Simulation summary

Calculations on GaAl3PSb2As (Pm) with PBE yield a G_H of 34.79 GPa, a modulus of elasticity (Hill average) of 87.05 GPa, a maximum zone-centre vibrational frequency of the computational cell of 390.4 cm⁻¹ and a ΔH_mix relative to GaAl3PSb3 (Amm2) and GaAl3PAs3 (Amm2) of 21.20 meV per atom. Calculations on AlInN6Sc4 (Cm) with MACE-MPA-0 (machine-learned potential) yield a G_H of 135.2 GPa, a modulus of elasticity (Hill average) of 331.6 GPa, a maximum zone-centre vibrational frequency of the computational cell of 630.7 cm⁻¹ and a ΔH_mix relative to Sc2AlN3 (C2/m) and Sc2InN3 (C2/m) of -1.058 meV per atom. Calculations on Sn2SiGeO8 (Immm) with SevenNet-l3i5 (machine-learned potential) yield a G_H of 110.7 GPa, a modulus of elasticity (Hill average) of 281.8 GPa, a maximum zone-centre vibrational frequency of the computational cell of 775.0 cm⁻¹ and a ΔH_mix relative to SnGeO4 (Cmmm) and SnSiO4 (Cmmm) of 5.243 meV per atom. With MACE-MPA-0 (machine-learned potential), we obtain for Al5Eu2GaPt2 (Amm2) a G_H of 37.70 GPa, a modulus of elasticity (Hill average) of 97.21 GPa, a maximum zone-centre vibrational frequency of the computational cell of 324.8 cm⁻¹ and a ΔH_mix relative to EuPtGa3 (I4mm) and EuPtAl3 (I4mm) of -26.47 meV per atom.